Simulation summary

compound & symmetry & method & remark & ΔE$_f$ [eV/atom] \\
\hline
CoPt2Ge4 & C2/m & r2SCAN+rVV10 & - & -0.28 \\
Hf$_2$TiTe$_6$ & R$\bar{3}$, #148 & HSE06+D3(BJ) & doubtful: it includes the strain energy of another functional's geometry & -0.90 \\
Pd$_8$InSn$_2$ & Immm, #71 & DFT-PBEsol & - & -0.49 \\
TiRhZn & P-3m1 & r2SCAN+rVV10 & - & -0.64 \\
ordered In$_{0.6}$Ga$_{0.4}$As$_{0.4}$Sb$_{0.6}$ & R3m, #160 & DFT-r2SCAN & - & -0.28 \\
ordered Cd$_{0.6}$Hg$_{0.4}$S$_{0.4}$Se$_{0.6}$ & R3m, #160 & DFT-PBEsol & - & -0.44 \\
Mo4GaGeC2 & P-6m2 & PET-OMAD-S (machine-learned potential) & - & -0.17 \\
NbSn$_2$Te$_2$S$_2$Se$_2$ & Cm, #8 & HSE06+D3(BJ) & doubtful: it includes the strain energy of another functional's geometry & -0.47 \\